Simulation summary

AlInGa2As3Sb [Amm2], +4.5% biaxial strain in the (001) plane by HSE => theoretical smallest direct gap 0.314 eV, energy relative to the unstrained cell 31.24 meV/atom, mean in-plane stress, positive in tension 4.057 GPa
Li2CdI4 [Cmmm, orthorhombic] by GGA-PBEsol => theoretical smallest direct gap 2.108 eV
Rb2PoBr6 [I4/m, tetragonal] by HSE => theoretical smallest direct gap 3.733 eV
cubic BAs [F-43m], +1.5% uniaxial strain along [001] by M11-L => theoretical smallest direct gap 3.683 eV; vs measured: unstrained BAs (F-43m): smallest direct gap 4.12 eV (298 K, ellipsometry)
Be3Zn2SeTe4 [R3m, rhombohedral] by HSE => theoretical smallest direct gap 2.207 eV
Li2SnN2 [P-3m1, trigonal] by LDA => theoretical smallest direct gap 2.237 eV
Ti2HgCl4 [C2/m, monoclinic] by r²SCAN+D3(BJ) => theoretical smallest direct gap 0.404 eV
Al5NP3As [Imm2, orthorhombic] by r²SCAN => theoretical smallest direct gap 1.591 eV